We ran r²SCAN on Pd6ZnAs2 (space group C2/m, No. 12) and found that its absorption of a small sphere in water (400 to 700 nm) is 21 μm²/μm³ and its absorption of a small sphere in water (700 to 1350 nm) is 4.5 μm²/μm³. When BaSr2Zn9 (space group R-3m) is calculated with r²SCAN, the absorption of a small sphere in water (400 to 700 nm) is 21 μm²/μm³ and the absorption of a small sphere in water (700 to 1350 nm) is 2.9 μm²/μm³. We ran r²SCAN on Au3GaSb (space group P21/m, No. 11) and found that its absorption of a small sphere in water (400 to 700 nm) is 20 μm²/μm³ and its absorption of a small sphere in water (700 to 1350 nm) is 4.3 μm²/μm³. When CaAu4Ga2 (space group I4/mmm) is calculated with r²SCAN, the absorption of a small sphere in water (400 to 700 nm) is 18 μm²/μm³ and the absorption of a small sphere in water (700 to 1350 nm) is 2.7 μm²/μm³. When Mg2NiPd (space group P4/mmm, No. 123) is calculated with r²SCAN, the absorption of a small sphere in water (400 to 700 nm) is 20 μm²/μm³ and the absorption of a small sphere in water (700 to 1350 nm) is 5.1 μm²/μm³. When SrPtAs (space group I41md, No. 109) is calculated with r²SCAN, the absorption of a small sphere in water (400 to 700 nm) is 21 μm²/μm³ and the absorption of a small sphere in water (700 to 1350 nm) is 10 μm²/μm³. We ran r²SCAN on La4Rh3Ga16 (space group P4/mmm, No. 123) and found that its absorption of a small sphere in water (400 to 700 nm) is 13 μm²/μm³ and its absorption of a small sphere in water (700 to 1350 nm) is 3.1 μm²/μm³. When Ni5SiSb (space group P4/mmm, No. 123) is calculated with r²SCAN, the absorption of a small sphere in water (400 to 700 nm) is 21 μm²/μm³ and the absorption of a small sphere in water (700 to 1350 nm) is 4.6 μm²/μm³. We ran r²SCAN on Sn2SbO6 (space group P42/mnm, No. 136) and found that its absorption of a small sphere in water (400 to 700 nm) is 11 μm²/μm³ and its absorption of a small sphere in water (700 to 1350 nm) is 18 μm²/μm³. When SrC8 (space group P6/mmm, No. 191) is calculated with r²SCAN, the absorption of a small sphere in water (400 to 700 nm) is 63 μm²/μm³ and the absorption of a small sphere in water (700 to 1350 nm) is 8.6 μm²/μm³. When Ba6Pt2NBr3 (space group C2/m, No. 12) is calculated with r2SCAN+rVV10, the absorption of a small sphere in water (400 to 700 nm) is 4.9 μm²/μm³ and the absorption of a small sphere in water (700 to 1350 nm) is 9.2 μm²/μm³. When Ba2Zn15Al2 (space group R-3m, No. 166) is calculated with r²SCAN, the absorption of a small sphere in water (400 to 700 nm) is 8.2 μm²/μm³ and the absorption of a small sphere in water (700 to 1350 nm) is 2.7 μm²/μm³.